DFT results

WMoSe3Te, sheet, +0.75% uniaxial strain in its plane, at right angles to a shortest lattice vector
functional: RPBE
remark: doubtful
E_vac − E_CBM: 3.89 eV

cadmium selenide, nanosheet
functional: DFT-PBEsol
E_vac − E_CBM: 4.69 eV

titanium disulfide, nanosheet
functional: PBE+SOC
E_vac − E_CBM: 5.75 eV

ordered In₀.₅Ga₀.₅S, nanosheet, +1% in-plane biaxial strain
functional: DFT-HSE06
remark: doubtful
E_vac − E_CBM: 4.13 eV

ordered Sn₀.₅Ge₀.₅Sb₂Se₄, nanosheet
functional: DFT (LDA)
remark: doubtful
E_vac − E_CBM: 5.63 eV

cadmium iodide, nanosheet, +2% in-plane biaxial strain
functional: DFT (LDA)
E_vac − E_CBM: 4.07 eV

ordered ZrSSe₀.₅Te₀.₅, nanosheet, +6% in-plane biaxial strain
functional: DFT-PBE
remark: doubtful
E_vac − E_CBM: 4.86 eV

MoSeTe, sheet
functional: rSCAN
remark: doubtful
E_vac − E_CBM: 4.94 eV

copper indium sulfide, nanosheet
functional: DFT-PBEsol
E_vac − E_CBM: 4.63 eV

Cd2PI, sheet
functional: rSCAN
E_vac − E_CBM: 3.61 eV

Sn₃ZrS₈, nanosheet
functional: HSE06@PBE
E_vac − E_CBM: 5.54 eV

NbAlAs₂Br₂, nanosheet, -0.8% in-plane biaxial strain
functional: DFT-PBEsol
remark: doubtful
E_vac − E_CBM: 4.88 eV

CrWO₆, nanosheet, +1% in-plane biaxial strain
functional: DFT-PBE
remark: doubtful
E_vac − E_CBM: 8.14 eV

ZnH₂O₂, nanosheet
functional: rSCAN
E_vac − E_CBM: 1.21 eV

GaIn₅Se₆, nanosheet
functional: DFT-PBEsol
remark: doubtful
E_vac − E_CBM: 4.38 eV

Sn₂HfS₄Se₂, nanosheet
functional: DFT-PBE
remark: doubtful
E_vac − E_CBM: 5.70 eV

ordered In₀.₅Ga₀.₅Se, nanosheet, +3% in-plane biaxial strain
functional: HSE06@PBE
E_vac − E_CBM: 4.25 eV

GeCrTe₃, nanosheet, +3.2% in-plane biaxial strain
functional: DFT-HSE06
E_vac − E_CBM: 4.37 eV

tungsten disulfide, nanosheet
functional: DFT-PBE
E_vac − E_CBM: 3.87 eV

AlBCO, sheet
functional: DFT-HSE06
remark: doubtful
E_vac − E_CBM: 2.76 eV

Hf2ZrS4Se2, sheet, +1.6% uniaxial strain along a shortest lattice vector
functional: DFT-PBEsol
E_vac − E_CBM: 5.14 eV

In6Se5S, sheet, -1% uniaxial strain along a shortest lattice vector
functional: DFT-r2SCAN
E_vac − E_CBM: 4.27 eV

bismuth sulfide, nanosheet
functional: DFT-PBEsol
E_vac − E_CBM: 5.36 eV

molybdenum disulfide, nanosheet
functional: DFT-HSE06
E_vac − E_CBM: 4.19 eV

gold(I) bromide, nanosheet, +2% in-plane biaxial strain
functional: DFT-r2SCAN
E_vac − E_CBM: 3.06 eV

GeSb2S4, sheet
functional: DFT-PBE
remark: doubtful
E_vac − E_CBM: 5.00 eV

ordered W₀.₂₅Mo₀.₇₅O₃, nanosheet
functional: DFT-PBE
remark: doubtful
E_vac − E_CBM: 7.97 eV

ordered Hf₀.₅Zr₀.₅Se₂, nanosheet
functional: rVV10
E_vac − E_CBM: 5.13 eV

V2MoO8, sheet, +1% uniaxial strain along a shortest lattice vector
functional: DFT-PBE
remark: doubtful
E_vac − E_CBM: 7.16 eV

tungsten ditelluride, nanosheet, uniaxially strained in-plane by -0.8%, normal to a shortest lattice vector
functional: PW91
E_vac − E_CBM: 3.68 eV

SnPtSe4, sheet, -1.2% biaxial strain in its plane
functional: DFT-PBE
E_vac − E_CBM: 4.56 eV

Bi₂PbTe₄, nanosheet
functional: DFT-HSE06
E_vac − E_CBM: 4.35 eV